[BLYP+D3] Mg3CdZn2O6 (C222), neutral Zn vacancy, 48-atom cell, from the pure elements (remark: doubtful: it includes the strain energy of another functional's geometry): ΔE_f = 6.62 eV
[SCAN+rVV10] NbTe5 (Cmcm), 2D form, number of layers: 1: DOS within ~0.2 eV of E_F = 0.391 states/eV per atom